Calculated properties

Ti4TaAl5 in P2/m by DFT (PBEsol) -> energy of formation -0.4 eV per atom
orthorhombic silver aluminate by hybrid DFT (HSE06) -> energy of formation -2.0 eV per atom
BaSr3Sb4O14 in Amm2 by AM05 (remark: doubtful: it includes the strain energy of another functional's geometry) -> energy of formation -1.9 eV per atom
Zr3Au2In in P4/mmm by hybrid DFT (HSE06) (remark: doubtful: it includes the strain energy of another functional's geometry) -> energy of formation -0.5 eV per atom
Pt4Se3SO16 in Imm2 by DFT (r2SCAN) -> energy of formation -0.6 eV per atom
Mo3PtSeS3Te4 in R3m by hybrid DFT (HSE06) (remark: doubtful: it includes the strain energy of another functional's geometry) -> energy of formation -0.5 eV per atom
CaPS3 in R-3 by rVV10 -> energy of formation -1.2 eV per atom
Hf2TiVMo8 in P-4m2 by PET-OMat-S (machine-learned potential) -> energy of formation 0.0 eV per atom
Rb2ZrCl4Br2 in C2/m by r2SCAN+SOC -> energy of formation -2.2 eV per atom
Hf4VN4 in I4/m by r2SCAN-L (remark: doubtful: it includes the strain energy of another functional's geometry) -> energy of formation -1.6 eV per atom
Y2InN in Cmcm by DFT (PBEsol) -> energy of formation -1.2 eV per atom
RbK2Br3 in P1 by hybrid DFT (HSE06) -> energy of formation -1.9 eV per atom
Hf2NbWC4 in C2/m by r2SCAN+SOC (remark: doubtful: it includes the strain energy of another functional's geometry) -> energy of formation -0.7 eV per atom
Al4B2N2AsP3 in P1 by RPA@r2SCAN -> energy of formation -0.7 eV per atom
RbK3Te2Br8I4 in Pm by DFT (r2SCAN) -> energy of formation -1.2 eV per atom
copper aluminum ditelluride (CuAlTe2) in Pm by r2SCAN+D3(BJ)+SOC -> energy of formation -0.3 eV per atom
α-sodium metavanadate by DFT (r2SCAN) -> energy of formation -2.5 eV per atom [measured: formation enthalpy = -1151 kJ/mol (298 K)]
TaMo8 in I4/mmm by SevenNet-0 (machine-learned potential) -> energy of formation -0.1 eV per atom
IrSnSe in P21/c by DFT (LDA) (remark: doubtful: it includes the strain energy of another functional's geometry) -> energy of formation -0.3 eV per atom
ZrVSb in I4/mmm by BLYP (remark: doubtful: it includes the strain energy of another functional's geometry) -> energy of formation -0.3 eV per atom
Sn2Te5 in C2/m by r2SCAN+rVV10+SOC (remark: doubtful: it includes the strain energy of another functional's geometry) -> energy of formation -0.1 eV per atom
AgSi2As3 in Cc by SG4 (remark: doubtful: it includes the strain energy of another functional's geometry) -> energy of formation 0.1 eV per atom
Sn3SiO8 in P3m1 by DFT (r2SCAN) -> energy of formation -1.7 eV per atom
wurtzite-derived Mg2SbN3 by PBEsol+D3(BJ) (remark: doubtful: it includes the strain energy of another functional's geometry) -> energy of formation -0.6 eV per atom